Relaxed structures from a DFT study of V on Si's site at the C core of the Lomer edge dislocation in SiC (F-43m)

They can include metastable forms and reference structures, such as a clean host or a free molecule. Learned potentials proposed many of the starting structures, and made any amorphous part.

The defect in the dipole's cell (C280Si279V, net moment 1 μB), relaxed in r2SCAN:
560
Lattice="15.3561 -15.482 -1.5404 15.3562 15.482 1.5401 0 0 12.3218" pbc="T T T"
Si 15.304 -13.819 0
C 16.961 -12.724 0
C 13.911 -12.643 0
Si 15.747 -9.394 0
Si 18.826 -9.443 0
Si 12.74 -9.312 0
Si 9.73 -9.202 0
C 20.431 -8.355 0
C 14.279 -8.258 0
C 17.313 -8.303 0
C 8.189 -8.191 0
C 11.271 -8.202 0
Si 6.648 -5.159 0
Si 9.725 -5.158 0
Si 12.734 -5.069 0
Si 15.731 -4.987 0
Si 18.819 -4.95 0
Si 21.964 -4.885 0
Si 25.119 -4.885 0
C 8.186 -4.173 0
C 5.177 -4.056 0
C 11.196 -4.056 0
C 14.164 -3.904 0
C 17.215 -3.86 0
C 20.338 -3.794 0
C 26.747 -3.798 0
C 23.54 -3.699 -0.001
Si 7.035 -1.037 0
Si 9.336 -1.037 0
Si 4.171 -0.676 0
Si 12.199 -0.676 0
Si 1.116 -0.582 0
Si 15.251 -0.582 0
Si 18.352 -0.516 0.001
Si 28.716 -0.514 0.002
Si 21.528 -0.373 -0.006
Si 25.511 -0.388 -0.017
C 15.054 -14.905 1.539
Si 14.071 -11.555 1.544
Si 17.119 -11.631 1.54
C 18.757 -10.561 1.54
C 15.664 -10.486 1.541
Si 8.188 -7.179 1.541
Si 11.273 -7.182 1.541
Si 14.288 -7.191 1.541
Si 17.324 -7.192 1.54
Si 20.433 -7.206 1.54
Si 23.543 -7.212 1.54
C 6.641 -6.173 1.54
C 9.734 -6.172 1.541
C 12.778 -6.114 1.541
C 15.788 -6.079 1.541
C 18.866 -6.076 1.54
C 21.987 -6.04 1.54
Si 8.186 -3.171 1.54
Si 5.248 -3.014 1.54
Si 11.123 -3.013 1.54
Si 14.04 -2.82 1.54
Si 17.095 -2.759 1.54
Si 20.252 -2.671 1.54
Si 26.825 -2.674 1.54
Si 23.534 -2.545 1.54
C 6.769 -2.046 1.54
C 9.602 -2.046 1.54
C 3.925 -1.758 1.54
C 12.445 -1.757 1.54
C 15.464 -1.669 1.54
C 18.557 -1.613 1.54
C 28.517 -1.612 1.54
C 21.763 -1.483 1.54
C 25.302 -1.493 1.54
Si 6.229 1.435 1.54
Si 10.143 1.435 1.54
Si 3.04 1.598 1.54
Si 13.333 1.598 1.54
Si 16.429 1.662 1.54
Si 19.461 1.756 1.54
Si 27.637 1.778 1.54
V 24.919 1.941 1.542
Si 22.3 2.063 1.54
C 8.186 2.408 1.54
C 4.774 2.655 1.54
C 11.599 2.655 1.54
C 14.771 2.756 1.54
C 17.833 2.828 1.54
C 20.741 3.042 1.541
C 26.428 3.138 1.541
C 23.61 3.32 1.54
Si 6.621 5.943 1.54
Si 9.754 5.942 1.54
Si 12.906 6.036 1.54
Si 15.989 6.082 1.54
Si 19.001 6.16 1.54
Si 22.012 6.27 1.54
C 8.187 7.107 1.54
C 11.301 7.125 1.54
C 14.421 7.174 1.54
C 17.46 7.215 1.54
C 20.468 7.271 1.54
Si 18.996 10.411 1.54
Si 12.91 10.529 1.541
Si 15.999 10.492 1.541
C 14.514 11.62 1.541
C 17.565 11.575 1.54
C 12.687 -10.354 1.552
Si 15.307 -13.819 3.08
C 13.91 -12.65 3.08
C 16.963 -12.725 3.08
Si 15.746 -9.394 3.082
Si 18.826 -9.443 3.081
Si 12.742 -9.307 3.087
Si 9.729 -9.197 3.085
C 20.43 -8.355 3.08
C 14.28 -8.256 3.084
C 17.313 -8.303 3.081
C 8.187 -8.188 3.083
C 11.271 -8.199 3.084
Si 6.648 -5.158 3.08
Si 9.725 -5.157 3.081
Si 12.734 -5.068 3.081
Si 15.731 -4.987 3.081
Si 18.819 -4.95 3.081
Si 21.964 -4.885 3.081
Si 25.119 -4.885 3.081
C 8.186 -4.173 3.08
C 5.176 -4.056 3.08
C 11.196 -4.055 3.081
C 14.164 -3.904 3.081
C 17.215 -3.86 3.081
C 20.338 -3.794 3.081
C 26.747 -3.798 3.081
C 23.54 -3.699 3.081
Si 7.035 -1.037 3.08
Si 9.336 -1.036 3.08
Si 4.171 -0.676 3.08
Si 12.199 -0.675 3.08
Si 1.115 -0.582 3.08
Si 15.251 -0.582 3.08
Si 18.352 -0.516 3.08
Si 28.716 -0.514 3.078
Si 21.529 -0.373 3.086
Si 25.511 -0.389 3.098
C 5.892 0.378 3.08
C 10.479 0.378 3.08
C 2.791 0.515 3.08
C 13.578 0.515 3.08
C 16.666 0.576 3.081
C 19.758 0.67 3.081
C 27.302 0.68 3.078
C 22.708 1.047 3.098
Si 8.186 3.575 3.08
Si 4.904 3.761 3.08
Si 11.47 3.759 3.08
Si 14.613 3.848 3.08
Si 17.667 3.915 3.08
Si 20.624 4.097 3.081
Si 26.486 4.126 3.092
Si 23.566 4.28 3.087
C 6.594 4.781 3.08
C 9.779 4.78 3.08
C 12.975 4.919 3.081
C 16.074 4.99 3.08
C 19.065 5.103 3.079
C 22.028 5.264 3.081
C 25.078 5.284 3.087
Si 11.297 8.274 3.081
Si 14.408 8.286 3.08
Si 17.447 8.284 3.08
Si 20.462 8.295 3.08
C 9.742 9.441 3.081
C 12.865 9.402 3.081
C 15.944 9.398 3.08
C 18.955 9.363 3.08
Si 14.629 12.723 3.081
Si 17.686 12.661 3.08
C 16.26 13.812 3.08
C 24.292 0.992 3.176
C 15.062 -14.906 4.62
Si 14.07 -11.562 4.621
Si 17.119 -11.632 4.621
C 18.757 -10.561 4.621
C 15.661 -10.488 4.621
C 12.676 -10.37 4.622
Si 8.187 -7.177 4.622
Si 11.272 -7.18 4.623
Si 14.288 -7.19 4.623
Si 17.324 -7.192 4.621
Si 20.433 -7.207 4.621
Si 23.543 -7.212 4.621
C 6.639 -6.172 4.621
C 9.733 -6.171 4.622
C 12.778 -6.113 4.622
C 15.789 -6.078 4.622
C 18.866 -6.076 4.621
C 21.987 -6.04 4.621
Si 8.186 -3.171 4.62
Si 5.248 -3.014 4.621
Si 11.124 -3.013 4.62
Si 14.041 -2.819 4.621
Si 17.097 -2.758 4.621
Si 20.255 -2.672 4.622
Si 26.833 -2.679 4.625
Si 23.541 -2.548 4.624
C 6.769 -2.046 4.621
C 9.602 -2.045 4.62
C 3.926 -1.757 4.621
C 12.446 -1.756 4.62
C 15.465 -1.669 4.62
C 18.56 -1.612 4.62
C 28.522 -1.612 4.619
C 21.769 -1.489 4.623
C 25.319 -1.505 4.634
Si 6.229 1.435 4.621
Si 10.142 1.435 4.621
Si 3.042 1.598 4.621
Si 13.33 1.598 4.621
Si 16.42 1.661 4.621
Si 19.44 1.756 4.621
Si 27.641 1.761 4.622
Si 22.253 2.083 4.626
Si 24.829 2.077 4.632
C 8.185 2.408 4.621
C 4.775 2.655 4.621
C 11.597 2.654 4.621
C 14.766 2.756 4.621
C 17.818 2.828 4.621
C 20.702 3.047 4.623
C 26.381 3.051 4.621
C 23.544 3.317 4.626
Si 6.62 5.943 4.621
Si 9.753 5.942 4.621
Si 12.906 6.036 4.621
Si 15.988 6.082 4.62
Si 18.999 6.16 4.62
Si 22.008 6.274 4.62
C 8.187 7.107 4.621
C 11.3 7.125 4.621
C 14.42 7.174 4.62
C 17.458 7.215 4.62
C 20.465 7.273 4.62
Si 18.996 10.411 4.62
Si 12.91 10.529 4.62
Si 15.998 10.492 4.62
C 14.513 11.62 4.62
C 17.565 11.575 4.62
Si 15.31 -13.82 6.161
C 13.913 -12.651 6.161
C 16.965 -12.725 6.161
Si 15.745 -9.395 6.161
Si 18.825 -9.443 6.161
Si 12.736 -9.315 6.161
Si 9.728 -9.203 6.161
C 20.43 -8.356 6.161
C 14.275 -8.261 6.161
C 17.312 -8.304 6.161
C 8.187 -8.191 6.161
C 11.269 -8.203 6.161
Si 6.647 -5.158 6.161
Si 9.725 -5.156 6.161
Si 12.735 -5.066 6.161
Si 15.732 -4.985 6.161
Si 18.82 -4.95 6.161
Si 21.965 -4.885 6.162
Si 25.122 -4.887 6.162
C 8.186 -4.172 6.161
C 5.176 -4.056 6.161
C 11.196 -4.054 6.161
C 14.165 -3.903 6.161
C 17.216 -3.859 6.161
C 20.339 -3.795 6.162
C 26.75 -3.802 6.164
C 23.543 -3.701 6.163
Si 7.036 -1.037 6.161
Si 9.337 -1.037 6.161
Si 4.173 -0.676 6.161
Si 12.199 -0.676 6.161
Si 1.121 -0.583 6.161
Si 15.252 -0.582 6.161
Si 18.358 -0.517 6.161
Si 28.729 -0.517 6.161
Si 21.554 -0.369 6.161
Si 25.537 -0.371 6.165
C 5.893 0.378 6.161
C 10.479 0.378 6.161
C 2.794 0.515 6.161
C 13.578 0.515 6.161
C 16.667 0.575 6.161
C 19.765 0.671 6.161
C 27.323 0.672 6.161
C 22.732 1.062 6.164
C 24.365 1.064 6.176
Si 8.186 3.575 6.161
Si 4.904 3.761 6.161
Si 11.469 3.759 6.161
Si 14.611 3.849 6.161
Si 17.661 3.916 6.161
Si 20.611 4.1 6.162
Si 26.477 4.103 6.162
Si 23.545 4.287 6.163
C 6.594 4.781 6.161
C 9.778 4.78 6.161
C 12.973 4.919 6.161
C 16.07 4.991 6.161
C 19.056 5.107 6.161
C 22.015 5.269 6.161
C 25.073 5.273 6.162
Si 11.297 8.274 6.161
Si 14.408 8.286 6.161
Si 17.446 8.285 6.16
Si 20.46 8.296 6.16
C 9.742 9.441 6.161
C 12.865 9.402 6.161
C 15.944 9.398 6.16
C 18.954 9.364 6.16
Si 14.631 12.723 6.16
Si 17.687 12.661 6.16
C 16.262 13.812 6.16
C 15.063 -14.906 7.702
Si 14.07 -11.562 7.701
Si 17.119 -11.632 7.701
C 18.757 -10.561 7.701
C 15.661 -10.488 7.701
C 12.676 -10.37 7.7
Si 8.187 -7.177 7.7
Si 11.272 -7.18 7.699
Si 14.288 -7.19 7.699
Si 17.324 -7.192 7.701
Si 20.433 -7.207 7.701
Si 23.543 -7.213 7.701
C 6.639 -6.172 7.701
C 9.733 -6.171 7.7
C 12.778 -6.113 7.7
C 15.789 -6.078 7.7
C 18.866 -6.077 7.701
C 21.987 -6.041 7.701
Si 8.186 -3.171 7.701
Si 5.249 -3.014 7.702
Si 11.124 -3.013 7.702
Si 14.041 -2.819 7.701
Si 17.097 -2.758 7.701
Si 20.257 -2.67 7.701
Si 26.832 -2.674 7.701
Si 23.544 -2.544 7.701
C 6.77 -2.046 7.701
C 9.602 -2.046 7.702
C 3.927 -1.757 7.701
C 12.446 -1.756 7.701
C 15.466 -1.669 7.701
C 18.561 -1.613 7.701
C 28.526 -1.614 7.701
C 21.773 -1.485 7.701
C 25.317 -1.489 7.701
Si 6.231 1.436 7.701
Si 10.142 1.435 7.701
Si 3.043 1.598 7.701
Si 13.33 1.597 7.701
Si 16.421 1.661 7.701
Si 19.442 1.756 7.701
Si 27.646 1.759 7.701
Si 22.259 2.084 7.701
Si 24.835 2.086 7.702
C 8.185 2.408 7.701
C 4.776 2.655 7.701
C 11.597 2.655 7.701
C 14.766 2.756 7.701
C 17.819 2.828 7.701
C 20.705 3.046 7.701
C 26.387 3.051 7.701
C 23.546 3.322 7.701
Si 6.62 5.942 7.701
Si 9.753 5.942 7.701
Si 12.905 6.036 7.701
Si 15.986 6.083 7.701
Si 18.996 6.162 7.701
Si 22.004 6.276 7.701
C 8.187 7.106 7.701
C 11.3 7.125 7.701
C 14.42 7.174 7.701
C 17.456 7.217 7.701
C 20.462 7.275 7.701
Si 18.996 10.41 7.701
Si 12.912 10.526 7.702
Si 15.999 10.492 7.701
C 14.515 11.62 7.701
C 17.565 11.575 7.701
Si 15.307 -13.819 9.241
C 16.963 -12.725 9.242
C 13.911 -12.65 9.242
Si 15.746 -9.394 9.24
Si 18.826 -9.443 9.241
Si 12.742 -9.307 9.235
Si 9.729 -9.197 9.237
C 20.43 -8.356 9.241
C 14.28 -8.256 9.238
C 17.313 -8.304 9.241
C 8.188 -8.188 9.239
C 11.271 -8.199 9.238
Si 6.648 -5.159 9.242
Si 9.725 -5.157 9.241
Si 12.735 -5.068 9.241
Si 15.732 -4.987 9.241
Si 18.82 -4.951 9.241
Si 21.965 -4.885 9.24
Si 25.122 -4.887 9.24
C 8.186 -4.173 9.242
C 5.177 -4.056 9.242
C 11.196 -4.055 9.241
C 14.165 -3.904 9.241
C 17.216 -3.86 9.241
C 20.339 -3.795 9.24
C 26.751 -3.802 9.239
C 23.543 -3.701 9.24
Si 7.036 -1.037 9.242
Si 9.337 -1.037 9.242
Si 4.173 -0.676 9.242
Si 12.199 -0.676 9.242
Si 1.121 -0.583 9.242
Si 15.252 -0.582 9.242
Si 18.357 -0.517 9.242
Si 28.729 -0.516 9.242
Si 21.554 -0.369 9.241
Si 25.537 -0.371 9.238
C 5.894 0.378 9.242
C 10.479 0.378 9.242
C 2.794 0.515 9.242
C 13.578 0.515 9.242
C 16.667 0.576 9.241
C 19.765 0.671 9.242
C 27.323 0.672 9.241
C 22.732 1.062 9.239
C 24.365 1.064 9.227
Si 8.186 3.575 9.242
Si 4.904 3.761 9.242
Si 11.469 3.759 9.242
Si 14.611 3.849 9.241
Si 17.661 3.916 9.241
Si 20.611 4.1 9.241
Si 26.477 4.103 9.241
Si 23.545 4.287 9.24
C 6.594 4.781 9.242
C 9.779 4.78 9.242
C 12.973 4.919 9.241
C 16.07 4.991 9.241
C 19.056 5.107 9.241
C 22.015 5.27 9.241
C 25.073 5.273 9.241
Si 11.298 8.273 9.242
Si 14.409 8.284 9.242
Si 17.446 8.285 9.242
Si 20.46 8.296 9.242
C 9.743 9.439 9.242
C 12.867 9.4 9.242
C 15.944 9.398 9.242
C 18.954 9.364 9.242
Si 14.633 12.722 9.241
Si 17.688 12.66 9.242
C 16.264 13.811 9.242
C 15.054 -14.905 10.782
Si 14.071 -11.555 10.778
Si 17.119 -11.631 10.781
C 18.757 -10.561 10.782
C 15.664 -10.486 10.781
C 12.687 -10.354 10.77
Si 8.188 -7.179 10.782
Si 11.273 -7.182 10.781
Si 14.288 -7.191 10.781
Si 17.324 -7.192 10.781
Si 20.433 -7.207 10.781
Si 23.543 -7.212 10.781
C 6.641 -6.173 10.782
C 9.734 -6.172 10.781
C 12.778 -6.114 10.781
C 15.788 -6.079 10.781
C 18.867 -6.076 10.781
C 21.987 -6.04 10.781
Si 8.186 -3.171 10.782
Si 5.249 -3.014 10.782
Si 11.124 -3.013 10.782
Si 14.041 -2.82 10.782
Si 17.096 -2.758 10.781
Si 20.255 -2.672 10.78
Si 26.833 -2.679 10.777
Si 23.541 -2.548 10.779
C 6.769 -2.046 10.782
C 9.602 -2.046 10.782
C 3.926 -1.757 10.782
C 12.446 -1.756 10.782
C 15.465 -1.669 10.782
C 18.56 -1.613 10.782
C 28.522 -1.612 10.783
C 21.769 -1.489 10.779
C 25.319 -1.505 10.769
Si 6.23 1.435 10.782
Si 10.142 1.435 10.782
Si 3.042 1.598 10.782
Si 13.33 1.598 10.782
Si 16.42 1.661 10.781
Si 19.44 1.756 10.781
Si 27.641 1.761 10.781
Si 22.252 2.083 10.776
Si 24.829 2.077 10.771
C 8.185 2.408 10.782
C 4.775 2.655 10.782
C 11.597 2.655 10.782
C 14.766 2.756 10.782
C 17.818 2.828 10.781
C 20.702 3.047 10.78
C 26.381 3.051 10.782
C 23.544 3.317 10.777
Si 6.62 5.942 10.782
Si 9.753 5.942 10.782
Si 12.906 6.036 10.782
Si 15.988 6.082 10.782
Si 18.999 6.16 10.783
Si 22.008 6.274 10.782
C 8.187 7.106 10.782
C 11.3 7.125 10.782
C 14.421 7.173 10.782
C 17.459 7.215 10.782
C 20.465 7.273 10.783
Si 18.996 10.41 10.782
Si 12.913 10.526 10.781
Si 15.999 10.492 10.782
C 14.515 11.62 10.782
C 17.566 11.575 10.782
C 24.292 0.993 12.228
C 5.892 0.378 12.322
C 10.479 0.378 12.322
C 2.791 0.515 12.322
C 13.578 0.515 12.322
C 16.666 0.576 12.322
C 19.758 0.67 12.322
C 27.302 0.68 12.324
C 22.707 1.048 12.304
Si 8.186 3.575 12.322
Si 4.904 3.761 12.322
Si 11.47 3.759 12.322
Si 14.614 3.848 12.322
Si 17.667 3.915 12.322
Si 20.624 4.097 12.322
Si 26.486 4.125 12.311
Si 23.565 4.28 12.315
C 6.594 4.781 12.322
C 9.779 4.78 12.322
C 12.975 4.919 12.322
C 16.074 4.99 12.322
C 19.065 5.103 12.323
C 22.028 5.264 12.322
C 25.078 5.284 12.315
Si 11.297 8.274 12.322
Si 14.409 8.285 12.322
Si 17.447 8.284 12.322
Si 20.462 8.295 12.323
C 9.743 9.441 12.322
C 12.866 9.402 12.322
C 15.945 9.398 12.322
C 18.955 9.363 12.322
Si 14.631 12.723 12.323
Si 17.687 12.661 12.322
C 16.262 13.812 12.322
